{"compound": "Hf2S3Se", "system": "sheet", "method": "LDA", "VBM depth below vacuum [eV]": 6.1}
{"compound": "FeGaO2Cl2", "system": "sheet", "method": "HSE06", "remark": "doubtful", "VBM depth below vacuum [eV]": 8.4}